Task: estimate the rev-vdW-DF2 result for the F-on-S substitutional defect in suspended monolayer 2H-WS₂ subjected to 2% equibiaxial tension (remark: not checked against measurements).
Answer: neutral formation energy with elemental references F₂ gas and α-sulfur 0.02 eV